First-principles data

Formula, Symmetry, Case, Functional, Remark, Result
WTi2Si2C5, R3m, "germanium incorporated on the carbon sublattice (Ge_{C}) (site 3 of 5), 1 in 20", HSE12s, -, electronic density of states near the Fermi level (within about 0.4 eV) 0.235 states/eV per atom
La2Pd3AgGe4, P-4m2, -, DFT (r2SCAN), -, electronic density of states near the Fermi level (within about 0.4 eV) 0.457 states/eV per atom
Ca2Pd4Ga3Si, P-4m2, "platinum incorporated on the palladium sublattice (Pt_{Pd}) (site 1 of 3), 25% Pt", SCAN, -, electronic density of states near the Fermi level (within about 0.4 eV) 0.461 states/eV per atom
Li3Ag3Au5, Cm, -, OFR2, -, electronic density of states near the Fermi level (within about 0.4 eV) 0.259 states/eV per atom
TaWMo2C4, P3m1, "B substituting for C (next to 3 Ta and 3 W), 1 in 16", r2SCAN+rVV10, -, electronic density of states near the Fermi level (within about 0.4 eV) 0.366 states/eV per atom
Zr5Ga3, P63/mcm, "hafnium incorporated on the zirconium sublattice (Hf_{Zr}) (8-fold site), 1 in 20", HSE12s, -, electronic density of states near the Fermi level (within about 0.4 eV) 0.670 states/eV per atom
Ga4N2PAs, Pm, "neutral Ga-on-As antisite, 32-atom cell", hybrid DFT (HSE06), -, electronic density of states near the Fermi level (within about 0.4 eV) 0.068 states/eV per atom
B1 TaC, -, "iridium incorporated on the tantalum sublattice (Ir_{Ta}), 1 in 16", DFT (r2SCAN), -, electronic density of states near the Fermi level (within about 0.4 eV) 0.328 states/eV per atom
AuAgIn4, P4/mmm, "cadmium incorporated on the silver sublattice (Cd_{Ag}), 1 in 4", DFT (PBEsol), doubtful, electronic density of states near the Fermi level (within about 0.4 eV) 0.337 states/eV per atom
Zr3Ir, C2, "cobalt incorporated on the iridium sublattice (Co_{Ir}), 1 in 8", r2SCAN+rVV10, -, electronic density of states near the Fermi level (within about 0.4 eV) 1.096 states/eV per atom
CuInGa4O8, F-43m, "neutral oxygen monovacancy (V_{O}) (next to 1 Cu and 3 Ga), 28-atom cell", DFT (r2SCAN), -, electronic density of states near the Fermi level (within about 0.4 eV) 0.136 states/eV per atom; net spin magnetisation per cell 0.000 Bohr magnetons; largest single-site spin moment (m_max) 0.000 Bohr magnetons
Hf3CSb, Cmcm, "oxygen incorporated on the carbon sublattice (O_{C}), 1 in 6", DFT (PBEsol), -, electronic density of states near the Fermi level (within about 0.4 eV) 0.393 states/eV per atom
Ba2SrSn2Sb4, C2/m, "silicon incorporated on the antimony sublattice (Si_{Sb}) (7-fold site), 1 in 16", SG4, -, electronic density of states near the Fermi level (within about 0.4 eV) 0.291 states/eV per atom
Mg4NiPtS8, C2/m, -, MS2, -, electronic density of states near the Fermi level (within about 0.4 eV) 0.282 states/eV per atom
Ti3Pd5, P4/mmm, "sodium incorporated on the titanium sublattice (Na_{Ti}) (next to 10 Pd and 4 Ti), 1 in 12", SG4, -, electronic density of states near the Fermi level (within about 0.4 eV) 0.816 states/eV per atom
LaPdP, P63/mmc, "Ca substituting for La, 1 in 8", rev-vdW-DF2, doubtful, electronic density of states near the Fermi level (within about 0.4 eV) 0.235 states/eV per atom
Yb2Pd2In, P4/mbm, "neutral ytterbium monovacancy (V_{Yb}), 40-atom cell", hybrid DFT (HSE06), doubtful, electronic density of states near the Fermi level (within about 0.4 eV) 0.336 states/eV per atom
RhCu6Ag2, Imm2, -, DFT (PBEsol), -, electronic density of states near the Fermi level (within about 0.4 eV) 0.472 states/eV per atom; Voigt–Reuss–Hill shear modulus 50.61 GPa; Young's modulus (Voigt–Reuss–Hill average) 137.7 GPa; maximum zone-centre vibrational frequency of the computational cell 232.4 1/cm; mixing enthalpy with respect to I4/mmm RhCu8 and I4/mmm RhAg8 64.16 meV per atom; Poisson's ratio from the Hill-averaged bulk and shear moduli 0.360
Hf3GaC2, P63/mmc, "neutral gallium antisite on the carbon site (Ga_{C}), 36-atom cell", DFT (r2SCAN), -, electronic density of states near the Fermi level (within about 0.4 eV) 0.277 states/eV per atom
WC-type NbN, -, "germanium incorporated on the niobium sublattice (Ge_{Nb}), 1 in 18", r2SCAN+SOC, -, electronic density of states near the Fermi level (within about 0.4 eV) 0.227 states/eV per atom
HfAg4Au4, Cm, -, vdW-DF2, -, electronic density of states near the Fermi level (within about 0.4 eV) 0.483 states/eV per atom
rock-salt NbC, Fm-3m, -, LDA (VWN), -, electronic density of states near the Fermi level (within about 0.4 eV) 0.373 states/eV per atom
TaNb2MoS8, Cm, "neutral tantalum antisite on the niobium site (Ta_{Nb}) (site 1 of 2), 24-atom cell", r2SCAN+rVV10+SOC, -, electronic density of states near the Fermi level (within about 0.4 eV) 0.514 states/eV per atom
TiMo2Ge6, C222, "aluminum incorporated on the germanium sublattice (Al_{Ge}) (next to 5 Ge, 2 Mo and 3 Ti), 1 in 24", DFT-LDA, -, electronic density of states near the Fermi level (within about 0.4 eV) 0.406 states/eV per atom
η2-AlCu, -, -, HISS, -, electronic density of states near the Fermi level (within about 0.4 eV) 0.165 states/eV per atom
NbAuAl2, P4/mmm, -, HSE03, -, electronic density of states near the Fermi level (within about 0.4 eV) 0.272 states/eV per atom
Sr2CoPtN, P4/mmm, -, MGGAC, -, electronic density of states near the Fermi level (within about 0.4 eV) 0.403 states/eV per atom
NbCu2, Immm, -, DFT (r2SCAN), -, electronic density of states near the Fermi level (within about 0.4 eV) 0.480 states/eV per atom
Sr2AgCu3As4, P-4m2, -, HISS, -, electronic density of states near the Fermi level (within about 0.4 eV) 0.259 states/eV per atom
WPt2Si3, Pmc21, -, DFT-LDA, -, electronic density of states near the Fermi level (within about 0.4 eV) 0.218 states/eV per atom
La8CoCu2, C2/m, "Ni substituting for Cu, 1 in 6", HSE12, -, electronic density of states near the Fermi level (within about 0.4 eV) 0.788 states/eV per atom
Ta5Ni4P4, P-1, "neutral nickel monovacancy (V_{Ni}), 26-atom cell", DFT (r2SCAN), -, electronic density of states near the Fermi level (within about 0.4 eV) 0.366 states/eV per atom